Simulation summary

At the PBEsol level, orthorhombic MgO<sub>4</sub>SiZn in I2<sub>1</sub>2<sub>1</sub>2<sub>1</sub> (applied [010]–[100] shear of +1.5%) (remark: doubtful) shows a hole conductivity effective mass (directional harmonic mean) of 2.977 m_0.
According to PBEsol, tetragonal ordered CdSe<sub>0.5</sub>S<sub>0.5</sub> in P-4m2 (uniaxial ε_[100] = +2%, ε<sub>⊥</sub> = 0) has a hole conductivity effective mass (directional harmonic mean) of 0.190 m_0, an E(ε) − E(0) of 2.257 meV per atom and an applied uniaxial stress (σ > 0 for tension) of 1.641 GPa.
At the optB88-vdW level, triclinic ordered W<sub>0.5</sub>Mo<sub>0.5</sub>Te<sub>0.5</sub>Se<sub>1.5</sub> in P1 (uniaxial ε_[001] = +2%, ε<sub>⊥</sub> = 0) shows a hole conductivity effective mass (directional harmonic mean) of 1.007 m_0.
According to PBE+U, rhombohedral La<sub>2</sub>O<sub>6</sub>PbZr in R-3 has a hole conductivity effective mass (directional harmonic mean) of 0.939 m_0, a G<sub>Hill</sub> of 43.16 GPa, a VRH Young's modulus of 111.2 GPa, an elastic tensor component C<sub>11</sub> of 187.3 GPa and an elastic tensor component C<sub>12</sub> of 94.49 GPa.
According to LAK, orthorhombic MnO<sub>4</sub>Ti in Cmmm (remark: doubtful) has a hole conductivity effective mass (directional harmonic mean) of 2.407 m_0.
At the PBE level, monoclinic ordered Ga<sub>0.75</sub>Al<sub>0.25</sub>P<sub>0.75</sub>As<sub>0.25</sub> in Cm (+1.5% (010) biaxial strain) shows a hole conductivity effective mass (directional harmonic mean) of 0.173 m_0, an E(ε) − E(0) of 4.895 meV per atom and an average in-plane stress (σ<sub>xx</sub> + σ<sub>yy</sub>)/2 (tensile > 0) of 2.358 GPa.
At the r²SCAN level, tetragonal ordered SrHf<sub>0.5</sub>Ti<sub>0.5</sub>O<sub>3</sub> in I4/m (remark: doubtful) shows a hole conductivity effective mass (directional harmonic mean) of 1.798 m_0.
At the PBEsol+D3(BJ) level, cubic AsSbSr<sub>3</sub> in Pm-3m (pressure: 1.5 GPa) (remark: doubtful: the gap is so narrow that the bands may be inverted) shows a hole conductivity effective mass (directional harmonic mean) of 0.076 m_0.